Simulation summary

crystal  theory  remark  interatomic distance of the former Ti–I bond in the product [Å]  Mayer bond order between the formerly bonded Ti and I atoms in the product  new Ti–Ge bond length in the product [Å]  Mayer's bond order for the new titanium-germanium bond in the reaction product  new Ge–I bond length in the product [Å]  Mayer's bond order for the new germanium-iodine bond in the reaction product
homogeneous gas reaction TiI4 + GeH2 → Ti(GeH2I)I3 (bond insertion)  ωB97X-D3(BJ)  a species has a lower, rearranged form  3.95  0.08  2.52  0.91  2.50  1.02